First-principles data

When a chromium-for-aluminum substitution (CrAl) in Al7BN8 (space group #8) (an ordered alloy, on the 4b site with 4 N neighbours at a mean 1.90 Å) is calculated with DFT-r2SCAN (remark: this charge state isn't settled), the d_NN(Cr–N) at q = -2 is 2.06 Å and the Cr off-site displacement, q = -2 is 0.35 Å.